Formula, Symmetry, Case, Theory, Remark, Result
amorphous InGaZnO4 of low density (4.75 g/cm³), -, "O atom (bonded to 2 Ga and 1 Zn; 3.94 Å from the defect) at an O vacancy (charge 0; the missing O was bonded to 3 In; nearest metals In at 1.7 Å, In at 1.9 Å, In at 2.0 Å, Zn at 3.1 Å and Zn at 3.4 Å)", LAK on r²SCAN geometries, such values missed their lab check; a learned potential made the glass, oxygen-17 quadrupolar coupling C_Q 4.67 MHz
corundum (alumina), -, Cr incorporated on the Al sublattice, DD-RSH-CAM, less sure for a partly filled d or f shell; the carriers may be the host's own; a charge may not be stable; the host's gap may be too wide; this method missed its lab check, (2+/+) CTL above the VBM 0.94 eV; (2+/+) CTL below the CBM 9.04 eV
an isolated pair of neutral Ar and K atoms, -, "lowest electronic state found, spin-unrestricted", scalar-relativistic Hartree-Fock, unlike r2SCAN's, N↑ − N↓ at 0.25 Å separation 3; N↑ − N↓ at 0.4 Å separation 3; N↑ − N↓ at 0.45 Å separation 3; N↑ − N↓ at 1 Å separation 3
OH-terminated α-cristobalite SiO2(101) bearing 4.9 single Si–OH groups per square nanometer, -, "surface O atom (bonded to Si, and to Mo of the adsorbate; 0.2 Å above the adsorbate-free surface's top heavy atom) beside the adsorbed product of the step O-H* + Mo(NtBu)2(NMe2)2 → O-Mo(NtBu)(NHtBu)(NMe2)2*, coverage 0.61 per nm²", r²SCAN+rVV10, the product may have lower forms, length of the O–Si bond 1.58 Å; interatomic distance of the O-Mo bond (substrate to adsorbate) 2.05 Å
"Cl/Si0.5Ge0.5(100)-(2×1) (two Cl per dimer, one on each atom)", -, "reaction Si2H6 → SiH2(SiH3)* + H* (opening one of the surface's Si-Ge bonds), 1.22 nm² cell", rev-vdW-DF2//r²SCAN+rVV10, "r2SCAN+rVV10 missed its lab check on barriers; a lower path may exist; a lower, reacted state exists; one random arrangement of the alloy", surface reaction barrier starting from the adsorbed state 1.75 eV
a-In–Ga–Zn–O with cation ratio In:Ga:Zn = 2:1:2, -, "O atom (bonded to 2 In and 1 Zn; 3.65 Å from the defect) at an O vacancy (charge +2; the missing O was bonded to 1 In, 1 Ga and 1 Zn; nearest metals Zn at 2.3 Å, Ga at 2.7 Å, In at 3.0 Å, In at 3.1 Å and Ga at 3.4 Å)", r2SCAN meta-GGA, such values missed their lab check; a learned potential made the glass, oxygen-17 quadrupolar coupling C_Q 4.05 MHz; EFG tensor asymmetry 0.21
diffusion of the Ni vacancy along the Σ9 (221)[1-10] symmetric tilt grain boundary in CsCl-type NiAl, -, -, GGA-PBEsol, not checked against measurements, "Em along [1-10] 1.71 eV; Em along [11-4] 1.95 eV; lowest-direction migration energy relative to bulk -0.93 eV; migration barrier in the easiest direction minus the bulk's, plus the segregation energy -1.05 eV"
SrHg, #221, -, r²SCAN + Boltzmann transport with electron-phonon scattering, this method missed its lab check, "phonon contribution to the electrical resistivity at 295 K 17.4 μΩ·cm; λ_mfp at 295 K, from ρλ/ρe-ph 7.82 nm"